crystal  symmetry  system  functional  result
gahnite (Al2ZnO4)  -  under biaxial strain of +1.5% in the (001) plane  GLLB-SC  computed smallest direct gap 6.328 eV
Al3Pt  R-3m  -  PBEsol  density 7.353 g/cm³; mean distance to the nearest neighbour 2.636 Å; lattice constant a 2.950 Å; lattice constant c 24.82 Å; mean distance from the Pt site to its 6 nearest neighbours 2.593 Å